[r2SCAN meta-GGA] KRuWO6 (P4/nmm, tetragonal): magnetization M = 0.00 μB/atom
[r2SCAN meta-GGA] Cu3NiS4 (I-42m, tetragonal) (remark: the magnetic order is undecided): magnetization M = 0.19 μB/atom
[r2SCAN+rVV10] RbMnFeF6 (Pmmm, orthorhombic): magnetization M = 0.00 μB/atom
[r2SCAN+U] CoFe8Ga3O16 (P1): magnetization M = 0.00 μB/atom
[r2SCAN meta-GGA] La2Co2O5 (Ima2): magnetization M = 0.00 μB/atom
[r2SCAN meta-GGA] ZrBe5 (P6/mmm, hexagonal): magnetization M = 0.00 μB/atom
[r2SCAN+rVV10] CsBeF3 (Pnma, orthorhombic): magnetization M = 0.00 μB/atom
[r2SCAN+rVV10] PbFCl-type EuBrF (P4/nmm, tetragonal) (remark: the magnetic order is undecided): magnetization M = 2.33 μB/atom